Simulation summary

| crystal | space group | theory | result |
|---|---|---|---|
| Ni5Ga2Ge | I4/mmm | r2SCAN | mean Bader charge (Ni) -0.15 e; mean Bader charge (Ga) 0.31 e; mean Bader charge (Ge) 0.15 e |
| Hf5CN4 | R-3m | r2SCAN | mean Bader charge (Hf) 2.05 e; mean Bader charge (C) -2.23 e; mean Bader charge (N) -2.00 e |
| V3CrRh | C2/m | r2SCAN | mean Bader charge (V) 0.53 e; mean Bader charge (Cr) -0.23 e; mean Bader charge (Rh) -1.36 e |
| CePdGa6 | P4/mmm | r2SCAN | mean Bader charge (Ce) 1.44 e; mean Bader charge (Pd) -0.94 e; mean Bader charge (Ga) -0.08 e |
| Zr3Cr8Al | P1 | r2SCAN | mean Bader charge (Zr) 1.16 e; mean Bader charge (Cr) -0.43 e; mean Bader charge (Al) -0.02 e |
| FeNiRh | Imm2 | r2SCAN | mean Bader charge (Fe) 0.60 e; mean Bader charge (Ni) -0.09 e; mean Bader charge (Rh) -0.51 e |
| InTeCl | P21/c | r2SCAN+rVV10 | mean Bader charge (In) 1.07 e; mean Bader charge (Te) -0.42 e; mean Bader charge (Cl) -0.65 e |
| Bi3SCl7 | P3m1 | r2SCAN+rVV10 | mean Bader charge (Bi) 1.65 e; mean Bader charge (S) -0.81 e; mean Bader charge (Cl) -0.59 e |
| FePt3 | Pmmn | r2SCAN | mean Bader charge (Fe) 1.01 e; mean Bader charge (Pt) -0.34 e |
| NaTl3MnCl6 | R-3c | r2SCAN+U+rVV10 | mean Bader charge (Na) 0.88 e; mean Bader charge (Tl) 0.76 e; mean Bader charge (Mn) 1.44 e; mean Bader charge (Cl) -0.77 e |
| Zr3Cu2Ga4 | C2/m | r2SCAN | mean Bader charge (Zr) 1.45 e; mean Bader charge (Cu) -0.68 e; mean Bader charge (Ga) -0.74 e |
| Sr2ZrIrO6 | P2_1/c | r2SCAN | mean Bader charge (Sr) 1.63 e; mean Bader charge (Zr) 2.58 e; mean Bader charge (Ir) 1.80 e; mean Bader charge (O) -1.27 e |
| MgCN2 (magnesium cyanamide) | Pnma | r2SCAN | mean Bader charge (Mg) 1.75 e; mean Bader charge (C) 1.78 e; mean Bader charge (N) -1.76 e |
| LaRhPtGe2 | P4/nmm | r2SCAN | mean Bader charge (La) 1.64 e; mean Bader charge (Rh) -0.65 e; mean Bader charge (Pt) -1.32 e; mean Bader charge (Ge) 0.17 e |
| Ac2VN3 | C2/c | r2SCAN | mean Bader charge (Ac) 1.80 e; mean Bader charge (V) 1.62 e; mean Bader charge (N) -1.74 e |
| CuOsF7 | Imma | r2SCAN+U | mean Bader charge (Cu) 1.51 e; mean Bader charge (Os) 2.76 e; mean Bader charge (F) -0.61 e |
| NiFeN | P4/mmm | r2SCAN | mean Bader charge (Ni) 0.29 e; mean Bader charge (Fe) 1.12 e; mean Bader charge (N) -1.41 e |
| Ba2CuRuO6 | I4/mmm | r2SCAN+U | mean Bader charge (Ba) 1.61 e; mean Bader charge (Cu) 1.29 e; mean Bader charge (Ru) 2.19 e; mean Bader charge (O) -1.12 e |
| Sr2Zn3O5 | Immm | r2SCAN | mean Bader charge (Sr) 1.59 e; mean Bader charge (Zn) 1.23 e; mean Bader charge (O) -1.38 e |
| Co5Ir | Amm2 | r2SCAN | mean Bader charge (Co) 0.13 e; mean Bader charge (Ir) -0.65 e |
| FePd8Ag2 | C2/m | r2SCAN | mean Bader charge (Fe) 0.89 e; mean Bader charge (Pd) -0.14 e; mean Bader charge (Ag) 0.12 e |
| delta-Pu | Fm-3m | r2SCAN | mean Bader charge (Pu) 0.00 e |
| ZrF | R-3m | r2SCAN+rVV10 | mean Bader charge (Zr) 0.82 e; mean Bader charge (F) -0.82 e |
| LaYIrGa | Amm2 | r2SCAN | mean Bader charge (La) 1.29 e; mean Bader charge (Y) 1.61 e; mean Bader charge (Ir) -1.97 e; mean Bader charge (Ga) -0.92 e |